First-principles data

crystal; symmetry; case; theory; E_vac − E_F [eV]
SnGaNi; R-3m, No. 166; (01-18) surface, spin polarization neglected; r2SCAN; 4.46
RuWV6; I4/mmm, No. 139; (101) surface; r2SCAN; 4.23
Fe2ThB2; Fddd, No. 70; (100) surface, spin polarization neglected; r2SCAN; 3.71
AcSnGe; Cmcm; (111) surface; r2SCAN; 3.31